orthorhombic SnCa2Te3 (space group Immm) / PET-OMAD-S (machine-learned potential) / minimum optical phonon frequency ω_min at the Γ point (imaginary modes negative) 46.39 cm-1
Al3TiRh4 (space group P4/mmm) / DFT (PBEsol) / minimum optical phonon frequency ω_min at the Γ point (imaginary modes negative) 132.8 cm-1